Task: estimate the r2SCAN + spin-orbit coupling result for Sc4FeRu3 (I4/mmm, no. 139).
Answer: Fe orbital moment for magnetization along [0 1 −0.57] 0.066 μ_B